Computed values

1. Ti(C5H4tBu)2Cl2(s), crystallizing as discrete molecules in P212121, with Z = 4 for the primitive cell: rev-vdW-DF2 d_avg(Ti–Cl) 2.369 Å, d_avg(Ti–C) 2.410 Å, smallest intermolecular Cl–H separation 2.53 Å, smallest intermolecular C–H separation 2.67 Å, closest approach of hydrogen atoms in different molecules 2.14 Å